a single Mo adatom on Mo(110) with Cu in a quarter of its top layer was studied in PBEsol (remark: not checked against measurements; the added element's arrangement is assumed), where its activation energy for adatom hopping along the easiest direction equals 0.955 eV and its adatom–surface atom exchange barrier, Eex equals 0.999 eV. a single Cu adatom on Cu(111) under 3% of biaxial compression was studied in r²SCAN+rVV10 (remark: not checked against measurements), where its activation energy for adatom hopping along the easiest direction equals 0.041 eV. Au_1 on Ta(110) was studied in RPBE (remark: the same calculation in r2SCAN+rVV10 missed its lab check on barriers), where its activation energy for adatom hopping along the easiest direction equals 0.341 eV. Within PBEsol, an isolated Mo adatom on Ru(0001) whose top layer contains Au at a fraction of 1/4 (remark: not checked against measurements; the added element's arrangement is assumed) is found to have an activation energy for adatom hopping along the easiest direction of 1.829 eV and an adatom–surface atom exchange barrier, Eex of 2.287 eV. an isolated Ru adatom on Co(0001) whose top layer contains Mn at a fraction of 1/4 was studied in r²SCAN+rVV10 (remark: not checked against measurements; functionals disagree on its spin; the added element's arrangement is assumed), where its activation energy for adatom hopping along the easiest direction equals 1.173 eV and its adatom–surface atom exchange barrier, Eex equals 1.532 eV. an isolated Mo adatom on W(110) whose top layer contains Au at a fraction of 1/4 was studied in RPBE (remark: not checked against measurements; the added element's arrangement is assumed), where its activation energy for adatom hopping along the easiest direction equals 1.734 eV and its adatom–surface atom exchange barrier, Eex equals 0.866 eV.